PBE gives ScTaSbP (P-6m2) a density of states within about 0.4 eV of the Fermi level of 0.443 states/eV per atom.
HSE06@PBE gives AlBAs₂ (I2₁2₁2₁, no. 24) a theoretical band gap of 1.54 eV.
WC gives cubic δ-Bi₂O₃ (remark: doubtful) a density of states within about 0.2 eV of the Fermi level of 0.374 states/eV per atom.
PW91 gives 1H-CaAlSi (+1.5% biaxial strain in the (0001) plane, other dimensions held) a density of states within about 0.2 eV of the Fermi level of 0.351 states/eV per atom and a mean Fermi velocity of 6.522 10⁵ m/s.
mBJ gives MgTe₃ (P4̄2₁m, no. 113) a theoretical smallest direct gap of 1.169 eV.
LDA predicts that CdSnO2 (P4mm) (on the lattice of MgSnO2) has a theoretical band gap of 0.39 eV.
PBEsol predicts that cotunnite (PbCl₂) (+1.5% biaxial strain in the (001) plane) has a hole mass (harmonic mean over directions) of 3.608 m_e, an energy relative to the unstrained cell of 1.679 meV/atom and a mean in-plane stress, positive in tension of 0.766 GPa.
r²SCAN0 gives MgHgZn₂O₄ (P3m1, no. 156) (+2.25% shear strain between [0001] and [1-100]) a theoretical band gap of 1.82 eV.
PBEsol predicts that NaLaTe₂ (R3̄m, no. 166) has a density of 5.172 g/cm³, a mean distance to the nearest neighbour of 3.209 Å, a lattice constant a of 4.585 Å, a lattice constant c of 22.07 Å and a mean distance from the Na site to its 6 nearest neighbours of 3.252 Å.
PBEsol predicts that HfMoN₂ (P3̄m1, no. 164) (-0.8% biaxial strain in the (11-20) plane) has a density of states within about 0.2 eV of the Fermi level of 0.292 states/eV per atom and a mean Fermi velocity of 3.771 10⁵ m/s.
PBE gives BaPbH₆ (R3̄m, no. 166) (at 4 GPa) a volume of 12.6 Å³/atom.
r²SCANh predicts that α-quartz-type AlPO₄ (at 15 GPa) has a theoretical band gap of 7.98 eV. In the lab, AlPO4 (phase not stated) at ambient pressure shows an optical gap of 8.1 eV.